Compound  Method  Radiative lifetime (τ<sub>r</sub>) [ns]
OV (q = 0) in 3C-SiC with strain components (0%, 0%, −2%)  ΔSCF r2SCAN with transition dipole from the orbitals  29.3